Simulation summary

Task: estimate the DFT (r2SCAN) result for an O atom (neighbours Ga at 1.94 Å (which has 5 O), Zn at 2.14 Å (5 O), In at 2.17 Å (5 O), In at 2.49 Å (3 O); 3.24 Å from the defect) at an O vacancy with one H 2.7 Å away (charge 0; as H on metal; the missing O was bonded to 1 In, 1 Ga and 1 Zn; the metals nearest to the vacant site are In at 2.0 Å, Zn at 2.1 Å, Zn at 2.3 Å, Zn at 3.1 Å and In at 3.2 Å) in non-crystalline InGaZnO4 (remark: not checked against measurements; a learned potential made the glass; the structure isn't a minimum in HSE06; it may ionize in a larger cell; this form is never the stable one in HSE06).
Answer: A_iso(¹⁷O) -38.7 MHz, smallest-magnitude principal value of the ¹⁷O hyperfine tensor -32.3 MHz, principal ¹⁷O hyperfine coupling constant of intermediate magnitude -32.6 MHz and principal ¹⁷O HFCC (largest in magnitude) -51.3 MHz